Calculated properties

| Formula | Space group | System | Functional | Result |
|---|---|---|---|---|
| LaIr2B2N | I4/mmm | +0.8% uniaxial strain along [001] | DFT-PBEsol | volume per atom 12.6 Å³ per atom |
| Ge1 Mn2 Pt1 | P4/mmm | - | SevenNet-0 (machine-learned potential) | formation energy from the elements -0.20 eV atom⁻¹ |